rSCAN predicts that Ni₂P₂Sr (space group I4/mmm) ((110) plane strained biaxially by +2.4%) has a theoretical bandgap energy of 0.00 eV. Experiment gives unstrained Ni2P2Sr (phase not stated) a band gap of 0 eV (a metal, no gap).
MS1 predicts that AlC₂Nb₂Ti (space group P6₃/mmc) has a density of states within about 0.4 eV of the Fermi energy of 0.295 states/eV per atom.